RbSbH2Cl8 in P-1 by r²SCAN+rVV10 => volume 26.7 Å3/atom